DFT results

Formula, Symmetry, Case, Method, Remark, Result
B-Ta2O5, "C2/c, #15", substitutional gold impurity at the tantalum site (Au_Ta), hybrid DFT (HSE06), -, (+/0) defect level above the top of the valence band 0.95 eV; (+/0) defect level below the bottom of the conduction band 3.75 eV; (0/-) defect level above the top of the valence band 2.00 eV; (0/-) defect level below the bottom of the conduction band 2.70 eV; (-/2-) defect level above the top of the valence band 2.08 eV; (-/2-) defect level below the bottom of the conduction band 2.63 eV
AgCd2AlO4, I-42m, Li on Cd's site, r2SCAN with HSE06 band edges, further charges may be stable, (0/-) defect level above the top of the valence band 0.86 eV; (0/-) defect level below the bottom of the conduction band 0.50 eV
Ca3AlN3, "P2_1/c, #14", nitrogen self-interstitial (N_i), hybrid DFT (HSE06), further charges may be stable, (3+/+) defect level above the top of the valence band 0.48 eV; (3+/+) defect level below the bottom of the conduction band 3.16 eV; (+/0) defect level above the top of the valence band 0.98 eV; (+/0) defect level below the bottom of the conduction band 2.66 eV; (0/-) defect level above the top of the valence band 1.33 eV; (0/-) defect level below the bottom of the conduction band 2.31 eV
zincblende SiGe, -, "pair made of a vacant germanium site and hydrogen in an interstitial position (Va_Ge–H_i), atomically ordered alloy", hybrid DFT (HSE06), v_Ge–H_i(0) can rearrange into a lower defect; v_Ge–H_i(-1) can rearrange into a lower defect, (0/-) defect level above the top of the valence band 0.45 eV; (0/-) defect level below the bottom of the conduction band 0.65 eV
Sr6ZrO8, "Fm-3m, #225", zirconium self-interstitial (Zr_i), DD-RSH-CAM, -, (0/-) defect level above the top of the valence band 6.58 eV; (0/-) defect level below the bottom of the conduction band 0.34 eV; (-/2-) defect level above the top of the valence band 6.58 eV; (-/2-) defect level below the bottom of the conduction band 0.34 eV
chalcopyrite Ga2SbAs, -, substitutional carbon impurity at the arsenic site (C_As), hybrid DFT (HSE06), -, (0/-) defect level above the top of the valence band 0.01 eV; (0/-) defect level below the bottom of the conduction band 1.05 eV
Cu2MgTiS4, I-42m, Ni on Mg's site, r2SCAN with HSE06 band edges, -, (0/-) defect level above the top of the valence band 1.26 eV; (0/-) defect level below the bottom of the conduction band 0.69 eV
monoclinic HfO2, P21/c, La on Hf's site next to W on Hf's site, hybrid DFT (HSE06), -, (2+/+) defect level above the top of the valence band 0.40 eV; (2+/+) defect level below the bottom of the conduction band 5.28 eV; (+/0) defect level above the top of the valence band 3.09 eV; (+/0) defect level below the bottom of the conduction band 2.59 eV; (0/-) defect level above the top of the valence band 3.73 eV; (0/-) defect level below the bottom of the conduction band 1.96 eV